First-principles data

Compound; Space group; System; Theory; Remark; Result
NiPdPt2Co2; P4mm, no. 99; -; EAM (force field); -; cell volume per atom 12.9 Å³/atom
Ni6MnCo2; C2/m, no. 12; -; hybrid DFT (HSE06); -; net spin moment 1.42 μ_B/atom
InPt2Er2; P4/mbm, no. 127; -; SevenNet-0 (machine-learned potential); -; bulk modulus 102 GPa
Zr2CoSi3; P63/mmc; -; DFT (LDA); -; electronic DOS in a window of about ±0.4 eV centered on the Fermi energy 0.513 states/eV per atom
La2BaO2; I4/mmm, no. 139; biaxially strained by +3% in the (110) plane, cell otherwise fixed; DFT (r2SCAN); -; "mean NN distance 2.770 angstrom; shortest Ba–neighbor distance in the first coordination shell 4.248 angstrom; maximum first-shell bond length around barium 4.248 angstrom"
NbTi2VO8; Cmm2, no. 35; with the lattice vectors of VHf2NbO8; DFT-PBEsol; -; "electronic DOS in a window of about ±0.4 eV centered on the Fermi energy 0.352 states/eV per atom; spin polarisation near the Fermi level 89.58 %; maximum atom-resolved spin moment 1.613 μB"
InSc2S; R-3m, no. 166; +3% [1-100] uniaxial strain, lateral dimensions fixed; DFT (r2SCAN); -; "electronic DOS in a window of about ±0.2 eV centered on the Fermi energy 0.491 states/eV per atom; Fermi velocity averaged over the Fermi surface 3.991 10⁵ m/s; energy relative to the unstrained structure 7.596 meV/atom; applied uniaxial stress (σ > 0 for tension) 3.737 GPa"
ZnBeGe2N4; I-42m, no. 121; -; DFT-PBEsol; doubtful: it relaxed to a cell whose proportions differ from the given one's by over 8%; energy difference ΔE with respect to the I-4 ordered configuration -4.404 meV/atom